First-principles data

We ran G0W0@ωB97X-D3(BJ)//ωB97X-D3(BJ) on gaseous Ga(OMe)2 (name: dimethoxogallium) (remark: not checked against measurements) and found that its binding energy of occupied level 1, counted from the highest, with levels of like energy grouped is 8.4 eV, its binding energy of occupied level 2, counted from the highest, with levels of like energy grouped is 10.3 eV, its binding energy of occupied level 3, counted from the highest, with levels of like energy grouped is 10.5 eV, its binding energy of occupied level 4, counted from the highest, with levels of like energy grouped is 10.8 eV, its binding energy of occupied level 5, counted from the highest, with levels of like energy grouped is 11.2 eV and its binding energy of occupied level 6, counted from the highest, with levels of like energy grouped is 11.3 eV.

We ran G0W0@ωB97X-D3(BJ)//ωB97X-D3(BJ) on gaseous Al(SiH3) (name: (silyl)aluminium) and found that its binding energy of occupied level 1, counted from the highest, with levels of like energy grouped is 7.7 eV.

When gaseous Ru(CO)4(NCMe) (name: (acetonitrile)tetracarbonylruthenium) is calculated with G0W0@ωB97X-D3(BJ)//ωB97X-D3(BJ) (remark: not checked against measurements), the binding energy of occupied level 1, counted from the highest, with levels of like energy grouped is 7.5 eV, the binding energy of occupied level 2, counted from the highest, with levels of like energy grouped is 9.2 eV, the binding energy of occupied level 3, counted from the highest, with levels of like energy grouped is 13.8 eV, the binding energy of occupied level 4, counted from the highest, with levels of like energy grouped is 14.4 eV, the binding energy of occupied level 5, counted from the highest, with levels of like energy grouped is 15.1 eV and the binding energy of occupied level 6, counted from the highest, with levels of like energy grouped is 15.5 eV.

When gaseous OsOCl2 (name: dichlorooxoosmium) is calculated with G0W0@ωB97X-D3(BJ)//ωB97X-D3(BJ) (remark: not checked against measurements), the binding energy of occupied level 1, counted from the highest, with levels of like energy grouped is 9.2 eV, the binding energy of occupied level 2, counted from the highest, with levels of like energy grouped is 9.7 eV, the binding energy of occupied level 3, counted from the highest, with levels of like energy grouped is 12.3 eV, the binding energy of occupied level 4, counted from the highest, with levels of like energy grouped is 12.7 eV, the binding energy of occupied level 5, counted from the highest, with levels of like energy grouped is 13.1 eV and the binding energy of occupied level 6, counted from the highest, with levels of like energy grouped is 13.4 eV.

When gaseous MoCp(OMe)2 (name: (cyclopentadienyl)dimethoxomolybdenum) is calculated with G0W0@ωB97X-D3(BJ)//ωB97X-D3(BJ) (remark: not checked against measurements), the binding energy of occupied level 1, counted from the highest, with levels of like energy grouped is 6.1 eV, the binding energy of occupied level 2, counted from the highest, with levels of like energy grouped is 6.2 eV, the binding energy of occupied level 3, counted from the highest, with levels of like energy grouped is 6.5 eV, the binding energy of occupied level 4, counted from the highest, with levels of like energy grouped is 9.5 eV, the binding energy of occupied level 5, counted from the highest, with levels of like energy grouped is 9.7 eV and the binding energy of occupied level 6, counted from the highest, with levels of like energy grouped is 9.9 eV.

We ran G0W0@ωB97X-D3(BJ)//ωB97X-D3(BJ) on gaseous Ru(acac)2(CO) (name: bis(acetylacetonato)(carbonyl)ruthenium) (remark: not checked against measurements) and found that its binding energy of occupied level 1, counted from the highest, with levels of like energy grouped is 7.5 eV, its binding energy of occupied level 2, counted from the highest, with levels of like energy grouped is 7.9 eV, its binding energy of occupied level 3, counted from the highest, with levels of like energy grouped is 8.6 eV, its binding energy of occupied level 4, counted from the highest, with levels of like energy grouped is 8.8 eV, its binding energy of occupied level 5, counted from the highest, with levels of like energy grouped is 9.4 eV and its binding energy of occupied level 6, counted from the highest, with levels of like energy grouped is 9.8 eV.

We ran G0W0@ωB97X-D3(BJ)//ωB97X-D3(BJ) on gaseous BH(OH2) (name: aquahydridoboron) (remark: a structure keeps a stray imaginary mode) and found that its binding energy of occupied level 1, counted from the highest, with levels of like energy grouped is 7.1 eV, its binding energy of occupied level 2, counted from the highest, with levels of like energy grouped is 13.8 eV, its binding energy of occupied level 3, counted from the highest, with levels of like energy grouped is 15.6 eV and its binding energy of occupied level 4, counted from the highest, with levels of like energy grouped is 20.0 eV.

When gaseous SiOI (name: iodooxosilicon) is calculated with G0W0@ωB97X-D3(BJ)//ωB97X-D3(BJ) (remark: not checked against measurements), the binding energy of occupied level 1, counted from the highest, with levels of like energy grouped is 9.7 eV, the binding energy of occupied level 2, counted from the highest, with levels of like energy grouped is 10.8 eV, the binding energy of occupied level 3, counted from the highest, with levels of like energy grouped is 10.9 eV, the binding energy of occupied level 4, counted from the highest, with levels of like energy grouped is 11.9 eV, the binding energy of occupied level 5, counted from the highest, with levels of like energy grouped is 12.2 eV and the binding energy of occupied level 6, counted from the highest, with levels of like energy grouped is 12.5 eV.

We ran G0W0@ωB97X-D3(BJ)//ωB97X-D3(BJ) on gaseous MoCl3Br (name: bromotrichloromolybdenum) (remark: not checked against measurements) and found that its binding energy of occupied level 1, counted from the highest, with levels of like energy grouped is 9.1 eV, its binding energy of occupied level 2, counted from the highest, with levels of like energy grouped is 11.2 eV, its binding energy of occupied level 3, counted from the highest, with levels of like energy grouped is 11.6 eV, its binding energy of occupied level 4, counted from the highest, with levels of like energy grouped is 11.9 eV, its binding energy of occupied level 5, counted from the highest, with levels of like energy grouped is 12.2 eV and its binding energy of occupied level 6, counted from the highest, with levels of like energy grouped is 12.6 eV.

When gaseous BH2(CO) (name: carbonyldihydridoboron) is calculated with G0W0@ωB97X-D3(BJ)//ωB97X-D3(BJ) (remark: not checked against measurements), the binding energy of occupied level 1, counted from the highest, with levels of like energy grouped is 9.0 eV, the binding energy of occupied level 2, counted from the highest, with levels of like energy grouped is 13.3 eV, the binding energy of occupied level 3, counted from the highest, with levels of like energy grouped is 14.8 eV, the binding energy of occupied level 4, counted from the highest, with levels of like energy grouped is 15.8 eV, the binding energy of occupied level 5, counted from the highest, with levels of like energy grouped is 16.5 eV and the binding energy of occupied level 6, counted from the highest, with levels of like energy grouped is 16.8 eV.

When gaseous SnMe3(CH2tBu) (name: trimethyl(neopentyl)tin) is calculated with G0W0@ωB97X-D3(BJ)//ωB97X-D3(BJ), the binding energy of occupied level 1, counted from the highest, with levels of like energy grouped is 9.4 eV.

We ran G0W0@ωB97X-D3(BJ)//ωB97X-D3(BJ) on gaseous RhOCl (name: chlorooxorhodium) (remark: not checked against measurements) and found that its binding energy of occupied level 1, counted from the highest, with levels of like energy grouped is 10.2 eV, its binding energy of occupied level 2, counted from the highest, with levels of like energy grouped is 10.3 eV, its binding energy of occupied level 3, counted from the highest, with levels of like energy grouped is 11.0 eV, its binding energy of occupied level 4, counted from the highest, with levels of like energy grouped is 11.2 eV, its binding energy of occupied level 5, counted from the highest, with levels of like energy grouped is 11.7 eV and its binding energy of occupied level 6, counted from the highest, with levels of like energy grouped is 12.0 eV.